According to RPBE on r2SCAN geometries, copper in place of an tantalum atom in amorphous Ta4N5 (avg. over sites) (remark: not checked against measurements; a learned potential made the glass; only 1 site gave a value; sites were chosen for an easy hop of the host's atom) has an E_m (hop into adjacent Ta vacancy) of 0.40 eV. According to RPBE on r2SCAN geometries, copper in place of an tantalum atom in amorphous Ta50C25N25 (avg. over sites) (remark: not checked against measurements; a learned potential made the glass; only 2 sites gave a value; sites were chosen for an easy hop of the host's atom) has an E_m (hop into adjacent Ta vacancy) of 0.33 eV.